DFT results

rMS-RPBEl predicts that GeCu2O4 (space group Fddd) (biaxially strained by +2% in the (110) plane) has a calculated VBM–CBM gap of 0.74 eV.

DFT (PBEsol) gives tin germanide (Sn3Ge11) (space group R3m) a density of states N(E) averaged over approximately EF ± 0.4 eV of 0.085 states/eV per atom, a G_Hill of 36.04 GPa, a polycrystalline Young's modulus (Hill) of 89.86 GPa, an elastic tensor component C11 of 110.2 GPa, an elastic tensor component C12 of 37.32 GPa and an elastic tensor component C13 of 28.86 GPa.